Calculated properties

Formula & Symmetry & System & Functional & Energy relative to the unstrained cell [meV/atom] & Mean in-plane stress, positive in tension [GPa] \\
\hline
In2 Mg1 Se6 Zn2 & P1 & -2% (100) biaxial strain & r2SCAN & 4.802 & -1.467 \\